Calculated properties

Crystal  Space group  Case  Method  Remark  ⁶⁷Zn principal hyperfine coupling constant (smallest in magnitude) [MHz]  Principal component of A(⁶⁷Zn) with the second-largest absolute value [MHz]  ⁶⁷Zn A-tensor principal value (largest by magnitude) [MHz]
wurtzite ZnO  P6_3mc  F_O–Cu_Zn complex, charge +1, spin 1/2, about Cs symmetry, nucleus: Zn with 4 O at 1.96 to 2.01 Å, 3.15 Å from the atom with the most spin, mean of 2 alike  HSE06  the isotropic part lacks core polarization  -0.04  0.27  1.95
monoclinic InGaZnO4  P2/m  V_Zn–Sn_Ga complex, Ga and Zn ordered in rows, charge 0, spin 1/2, about C1 symmetry, nucleus: Zn with 4 O at 1.96 to 2.01 Å, 4.4 Å from the atom with the most spin  HSE06  this charge is never the stable one; the isotropic part lacks core polarization  -1.74  -2.55  -3.13